Task: estimate the r2SCAN result for Ge2Ni2PdRh (space group P4mm).
Answer: E_f -0.4 eV per atom

Q: What does r2SCAN give for AuCu4Zn5 (space group P4/mmm)?
A: The Fermi-level density of states g(EF) in the presence of SOC is 0.24 per eV per atom.

Task: estimate the r2SCAN+rVV10 result for As2GeTe4 (space group Pnma).
Answer: average electron effective mass 0.37 m0

Task: estimate the r2SCAN result for SrGdF5 (space group C2/c).
Answer: gap to the next-higher conduction band in the same spin channel 0.00 eV, hole effective mass mp* 12 m0, valence band DOS mass 8.4 m0, effective density of states for holes at T = 300 K 6.2e+20 cm^-3 and energy separation to the next valence band of the same spin 0.03 eV